Fe2O3 (Imma) was studied in r2SCAN+U, where its maximum local moment m$_{max}$ equals 3.97 μ_B, its μ$_{0M}$ equals 0.53 T and its min(E$_{non}$-FM) − E$_{FM}$ equals -279 meV per magnetic atom. When Fe2O3 (α, R-3c) is measured, the ordered moment is 4.9 μB (for Fe). When Fe2O3 (γ, spinel, Fd-3m) is measured, the saturation magnetisation is 0.5 T. hexagonal Nb$_2$Mn$_3$Ga (P6$_3$/mmc) was studied in r2SCAN meta-GGA, where its maximum local moment m$_{max}$ equals 2.91 μ_B, its μ$_{0M}$ equals 0.00 T, its absolute DOS spin polarization at E$_F$ equals 0.00 % and its min(E$_{non}$-FM) − E$_{FM}$ equals -186 meV per magnetic atom. Within HSE06+D3, trigonal MnAuNbS$_4$ (P3m1) (remark: the magnetic order is undecided) is found to have a maximum local moment m$_{max}$ of 3.45 μ_B, a μ$_{0M}$ of 0.00 T and a min(E$_{non}$-FM) − E$_{FM}$ of -15 meV per magnetic atom. Within r2SCAN+U, rhombohedral YMoO$_3$ (R3c) is found to have a maximum local moment m$_{max}$ of 1.70 μ_B, a μ$_{0M}$ of 0.00 T and a min(E$_{non}$-FM) − E$_{FM}$ of -48 meV per magnetic atom.